First-principles data

orthorhombic MnAsS [Pmn2₁, #31], (010) slab, terminated by S over Mn by r2SCAN → outer atoms move out from slab middle (S) -0.63 Å
UIrGa5 [P4/mmm], (112) surface, ending in 2 Ga over UIrGa by r2SCAN → outer atoms move out from slab middle (Ga) 0.15 Å
BaVO2(AsO4) [P21/c], (001) surface, ending in O over BaV by r2SCAN → outer atoms move out from slab middle (O) 0.41 Å
rock-salt PbSe [Fm3̄m, #225], (210) slab, terminated by a half-occupied layer of PbSe over PbSe by r²SCAN+rVV10 → outer atoms move out from slab middle (Se) -0.14 Å, outer atoms move out from slab middle (Pb) -0.19 Å
monoclinic SrIrO₄ [C2/c, #15], (010) slab, terminated by SrO₂ over Ir by r2SCAN → outer atoms move out from slab middle (Sr) -0.21 Å, outer atoms move out from slab middle (O) -0.02 Å
tetragonal Na₂ZnV₂O₇ [P4̄2₁m, #113], (101) slab, terminated by O (out of 3 O) over Na, 2 O (out of 3 O) and V by r2SCAN → outer atoms move out from slab middle (O) 0.00 Å
Heusler ScPd₂In [Fm3̄m, #225], (110) slab, terminated by ScPd₂In over ScPd₂In by r2SCAN → outer atoms move out from slab middle (Sc) -0.06 Å, outer atoms move out from slab middle (Pd) -0.15 Å, outer atoms move out from slab middle (In) 0.13 Å
rhombohedral Y₃Pd₄ [R3̄, #148], (112̄0) slab, terminated by Pd over Y by r2SCAN → outer atoms move out from slab middle (Pd) -0.12 Å
wurtzite ZnS [P63mc], (21-30) surface, ending in ZnS over ZnS by r2SCAN → outer atoms move out from slab middle (Zn) -0.50 Å, outer atoms move out from slab middle (S) 0.11 Å
tetragonal ordered Ta₀.₃₇₅Nb₀.₆₂₅ [P4/mmm, #123], (100) slab, terminated by a half-occupied layer of Ta₂Nb₂ over TaNb₃ by r2SCAN → outer atoms move out from slab middle (Ta) -0.31 Å, outer atoms move out from slab middle (Nb) -0.25 Å
tetragonal FeCoGa [I4mm, #107], (110) slab, terminated by FeCoGa over FeCoGa by r2SCAN → outer atoms move out from slab middle (Fe) -0.04 Å, outer atoms move out from slab middle (Co) -0.05 Å, outer atoms move out from slab middle (Ga) 0.25 Å
hexagonal UPdSb [P6₃/mmc, #194], (101̄0) slab, terminated by a half-occupied layer of U over PdSb by r2SCAN → outer atoms move out from slab middle (U) -0.65 Å
Sc2ZrO [P63/mmc], (0001) surface, ending in half a plane of O over Sc by r2SCAN → outer atoms move out from slab middle (O) -0.32 Å
cubic SrCaZnIn [F4̄3m, #216], (110) slab, terminated by SrCaZnIn over SrCaZnIn by r2SCAN → outer atoms move out from slab middle (Sr) 0.30 Å, outer atoms move out from slab middle (Ca) -0.07 Å, outer atoms move out from slab middle (Zn) -0.33 Å, outer atoms move out from slab middle (In) -0.04 Å
trigonal SbS [P3̄m1, #164], (0001) slab, terminated by S over Sb, S, Sb, S and Sb by r²SCAN+rVV10 → outer atoms move out from slab middle (S) 0.00 Å
orthorhombic SrYAgTe₃ [Cmcm, #63], (001) slab, terminated by a half-occupied layer of SrAgTe over Te by r²SCAN+rVV10 → outer atoms move out from slab middle (Sr) -0.67 Å, outer atoms move out from slab middle (Te) 0.28 Å, outer atoms move out from slab middle (Ag) -0.33 Å